First-principles data

ZrHf$_2$Si$_3$N$_8$ [P1] | DFT (PBE) (remark: doubtful) | effective mass of electrons 1.04 m₀
NiPtSi [I-4m2] | DFT (PBE) | V/N 14.2 Å3/atom
AlIn$_4$Sb$_5$ [Imm2] | PET-MAD-S 1.6+D3(BJ) (machine-learned potential) | formation energy per atom -0.21 eV per atom
TiZrHf$_2$O$_8$ [P2/m] | vdW-DF-C09 (remark: doubtful: it includes the strain energy of another functional's geometry) | formation energy per atom -3.62 eV per atom
ZrSe$_3$ [P2$_1$/m], 2D form, number of layers: 1 | PBE+D3(BJ) | electron affinity 4.94 eV
Bi$_2$OSe$_2$ [P4/nmm], (1 0 0) slab, t$_{film}$ = 8.1 Å | MACE-MPA-0 (machine-learned potential) | surface formation energy 0.24 J/m^2
ZrCo2 [Fd-3m], Nb substituting for Zr, 1 in 8 | SCAN | density of states within about 0.4 eV of the Fermi energy 1.206 states/eV per atom
Ge$_2$CO$_2$ [I-4m2], 2D form, 3 ML | PBE+D3(BJ) | effective mass of electrons 0.29 m₀
rock-salt RbH [Fm-3m], (110) surface, 4.2 Å film | HSE06@PBE | electron affinity 0.79 eV
GaInSe$_2$ [P3m1], 2D form, number of layers: 1 | HSE06@PBE | computed VBM–CBM gap 2.38 eV
ZrNbCN [P4/mmm], neutral carbon interstitial, 32 atoms per supercell, pure elements as reference | DFT (PBEsol) | defect formation enthalpy ΔH$_f$ 3.91 eV
MgZnO2 [P4/mmm], neutral Mg-on-Zn antisite, under -0.75% of biaxial strain in the (001) plane, 32-atom cell | HSEsol | computed widest gap in the density of states around E$_F$ 3.658 eV | computed energy gap between occupied and unoccupied states 3.658 eV; vs experimental value: Mg0.5Zn0.5O (alloy): band gap 4.5 eV (film)
monoclinic In3TeSeS [Cm], nanosheet, 1-layer | DFT-LDA | effective mass of electrons 0.18 m₀
Bi$_2$O$_3$ [R-3c], (0001) slab, t$_{film}$ = 4.6 Å | PBE+D3(BJ) | electron affinity 2.62 eV
AlGaS$_3$ [C2/m], (1 0 0) slab, t$_{film}$ = 22.7 Å | DFT (PBEsol) | electron affinity 5.36 eV
AlInSb$_2$ [P-4m2], neutral aluminum vacancy, 32 atoms per supercell, pure elements as reference | PET-OMat-S (machine-learned potential) | defect formation enthalpy ΔH$_f$ 2.13 eV
α-quartz SiO$_2$ [P3$_2$21], nitrogen at the oxygen position, N doping level: 5.56% | DFT (PBEsol) | net μ$_{spin}$ per cell 1 μ_B | highest spin moment of any atom 0.512 μ_B
SnSiGe$_2$ [P3m1], indium at the tin position (site 3 of 3), 1-in-9 replacement | PET-MAD-S 1.6 (machine-learned potential) | energy of substitution 0.02 eV
B$_2$NP [P3m1], (11-20) slab, t$_{film}$ = 8.7 Å | HSE06 hybrid DFT | computed VBM–CBM gap 1.71 eV
AuCoSe$_4$ [P2$_1$/c], (0 1 0) slab, t$_{film}$ = 12.0 Å | SevenNet-l3i5 (machine-learned potential) | surface formation energy 0.14 J/m^2
SnGe$_2$N$_4$ [Cc], iron at the germanium position (site 2 of 2), Fe doping level: 25% | r2SCAN meta-GGA | net μ$_{spin}$ per cell 4 μ_B | highest spin moment of any atom 3.569 μ_B
Ga$_8$PAs$_7$ [Pm], tin at the gallium position (site 5 of 8), Sn doping level: 6.25% | DFT (PBE) | lattice parameter a 7.062 Å | b lattice parameter 4.095 Å | cell parameter along the c axis 13.46 Å | mean distance between the dopant and its 4 nearest neighbours 2.630 Å | ΔV/V (per-atom volumes) 2.680 %
Heusler TiFe2Sn [Fm-3m], (110) surface, 4.2 Å film | r2SCAN meta-GGA (remark: doubtful) | magnetization M 0.86 Bohr magnetons per atom
AuPd, (11-20)-oriented film, roughly 7 Å in thickness, a {110} face of the cubic parent, outermost palladium substituted with silver | DFT (PBEsol) | work function 4.90 eV